First-principles data

We ran DFT (r2SCAN) on orthorhombic FePd6Cu5 (Cmmm, No. 65) and found that its log-log slope of magnetic moment versus volume is 0.10 and its bulk modulus under hydrostatic loading is 175 GPa.
We ran DFT (r2SCAN) on tetragonal Ti2ZnIn (P4/mmm, No. 123) and found that its log-log slope of magnetic moment versus volume is 0.74 and its bulk modulus under hydrostatic loading is 105 GPa.
When Ti2FeNi9 (P4/mmm) is calculated with DFT (r2SCAN), the log-log slope of magnetic moment versus volume is 0.65 and the bulk modulus under hydrostatic loading is 212 GPa.
When monoclinic CrPd2Pt8 (C2/m, No. 12) is calculated with DFT (r2SCAN), the log-log slope of magnetic moment versus volume is 0.78 and the bulk modulus under hydrostatic loading is 239 GPa.
We ran DFT (r2SCAN) on tetragonal Ti3B2 (P4/mbm, No. 127) and found that its log-log slope of magnetic moment versus volume is 1.76 and its bulk modulus under hydrostatic loading is 177 GPa.
When tetragonal MnPd5Bi (P4/mmm, No. 123) is calculated with DFT (r2SCAN), the log-log slope of magnetic moment versus volume is 0.16 and the bulk modulus under hydrostatic loading is 135 GPa.
When cubic AgRh5S8 (F-43m, No. 216) is calculated with DFT (r2SCAN), the log-log slope of magnetic moment versus volume is 0.13 and the bulk modulus under hydrostatic loading is 117 GPa.
We ran DFT (r2SCAN) on tetragonal La6ScMg (P4/mmm, No. 123) and found that its log-log slope of magnetic moment versus volume is 3.81 and its bulk modulus under hydrostatic loading is 26.5 GPa.
When MgMn2Te4 (Fd-3m) is calculated with r²SCAN+rVV10, the log-log slope of magnetic moment versus volume is 0.47 and the bulk modulus under hydrostatic loading is 47.6 GPa.
When La3BiCu2O8 (P4mm) is calculated with DFT (r2SCAN), the log-log slope of magnetic moment versus volume is -0.26 and the bulk modulus under hydrostatic loading is 134 GPa.
When orthorhombic CrPd3Au2 (Cmmm, No. 65) is calculated with DFT (r2SCAN), the log-log slope of magnetic moment versus volume is 0.49 and the bulk modulus under hydrostatic loading is 161 GPa.
We ran DFT (r2SCAN) on orthorhombic Zr4V3Mn5 (Amm2, No. 38) and found that its log-log slope of magnetic moment versus volume is 2.11 and its bulk modulus under hydrostatic loading is 76.4 GPa.
We ran DFT (r2SCAN) on FeAuSb4 (P2/m) and found that its log-log slope of magnetic moment versus volume is 2.66 and its bulk modulus under hydrostatic loading is 74.5 GPa.
When tetragonal ScMn2Ge2 (I4/mmm, No. 139) is calculated with DFT (r2SCAN), the log-log slope of magnetic moment versus volume is 1.17 and the bulk modulus under hydrostatic loading is 78.7 GPa.
We ran DFT (r2SCAN) on hexagonal TaFe2 (P6_3/mmc, No. 194) and found that its log-log slope of magnetic moment versus volume is 1.26 and its bulk modulus under hydrostatic loading is 194 GPa.
We ran DFT (r2SCAN) on hexagonal YMn6Sn6 (P6/mmm, No. 191) and found that its log-log slope of magnetic moment versus volume is 0.75 and its bulk modulus under hydrostatic loading is 57.1 GPa.
When tetragonal MoPd5Ag2 (I4/mmm, No. 139) is calculated with DFT (r2SCAN), the log-log slope of magnetic moment versus volume is 3.25 and the bulk modulus under hydrostatic loading is 165 GPa.
We ran DFT (r2SCAN) on monoclinic MnPd6Sb2 (C2/m, No. 12) and found that its log-log slope of magnetic moment versus volume is 0.24 and its bulk modulus under hydrostatic loading is 136 GPa.
We ran DFT (r2SCAN) on tetragonal Ti4CrSi3 (I4/mcm, No. 140) and found that its log-log slope of magnetic moment versus volume is 3.80 and its bulk modulus under hydrostatic loading is 141 GPa.
When tetragonal Mn2CoIr (I-4m2, No. 119) is calculated with DFT (r2SCAN), the log-log slope of magnetic moment versus volume is 0.83 and the bulk modulus under hydrostatic loading is 157 GPa.
When orthorhombic YSc2Sb (Cmcm, No. 63) is calculated with r²SCAN+rVV10, the log-log slope of magnetic moment versus volume is 0.74 and the bulk modulus under hydrostatic loading is 70.9 GPa.
We ran r²SCAN+rVV10 on Y6WBi2 (P-62m) and found that its log-log slope of magnetic moment versus volume is 6.90 and its bulk modulus under hydrostatic loading is 60.7 GPa.
When LaY3In2 (Pmc21) is calculated with DFT (r2SCAN), the log-log slope of magnetic moment versus volume is 0.15 and the bulk modulus under hydrostatic loading is 50.0 GPa.
When La2NiRh3Ge4 (P-4m2) is calculated with DFT (r2SCAN), the log-log slope of magnetic moment versus volume is 2.25 and the bulk modulus under hydrostatic loading is 133 GPa.